Simulation summary

Q: What does r2SCAN+rVV10 give for a vacuum-separated ZrO<sub>2</sub> (010) slab containing 6 cation planes and constructed from the non-centrosymmetric orthorhombic structure (space group Pca2_1) (polar c axis, 2×1 lateral cell of 54 Å², no passivation, 1 substitutional Ge on Zr in the central layers) (remark: not checked against measurements)?
A: The average effective coordination number of Ge is 4.9, the mean distance from Ge to its bonded neighbours is 1.851 Å, the average Bader charge on the germanium atoms is 2.47 e and the average change in bond vectors far from the dopants is 0.15 Å.